Calculated properties

| formula | symmetry | case | theory | result |
|---|---|---|---|---|
| ZnInGaO4 | R3m | As on Zn's site, ordered model, charge +1 | r2SCAN | distance from As to O (the 2 nearest O) 1.85 Å; stretching force constant between As and O (the 2 nearest O) 11.2 eV/Å²; distance from As to O (the 3rd nearest O) 1.86 Å; stretching force constant between As and O (the 3rd nearest O) 8.5 eV/Å²; distance from As to O (the 4th nearest O) 2.51 Å; stretching force constant between As and O (the 4th nearest O) -1.1 eV/Å² |
| α-Ga2O3 | R-3c | As on Ga's site, charge +2 | r2SCAN | distance from As to O (the 3 nearest O) 1.81 Å; stretching force constant between As and O (the 3 nearest O) 10.1 eV/Å²; distance from As to O (the 4th to 6th nearest O) 1.91 Å; stretching force constant between As and O (the 4th to 6th nearest O) 3.5 eV/Å² |